{"compound": "(010) Si4CGe3 surface", "space_group": "Cm, no. 8", "system": "film thickness 9.2 Å", "method": "LDA", "avg. NN distance rNN [Å]": 2.113, "z_max − z_min of the slab's atomic positions [Å]": 8.488, "shortest interatomic distance d_min [Å]": 1.784}
{"compound": "(110) MgCdSe2 surface", "space_group": "I-42d, no. 122", "system": "film thickness 4.2 Å", "method": "PBE0@PBE", "IP [eV]": 7.07}
{"compound": "La2BiAlO6", "space_group": "R-3, no. 148", "method": "GGA-PBE", "electron effective mass m* [mₑ]": 0.87}
{"compound": "A15 niobium-germanium", "method": "PET-OMAD-S (machine-learned potential)", "ω_max(Γ) of the simulation cell [cm^-1]": 223.6}